Computed values

Q: What does r2SCAN give for SrTaO2N (Cc)?
A: The mh* along c is 0.35 m₀, the hole eff. mass (b direction) is 1.9 m₀ and the effective hole mass mh along the reciprocal axis a* is 20 m₀.